Calculated properties

| formula | symmetry | case | method | median free path (heat carriers) [nm] | median speed (heat carriers) [km/s] | median lifetime (heat carriers) [ps] |
|---|---|---|---|---|---|---|
| Co2GeS4 | Fd-3m | evaluated at temperature T = 300 K | DFT-r2SCAN | 13 | 2.7 | 5.1 |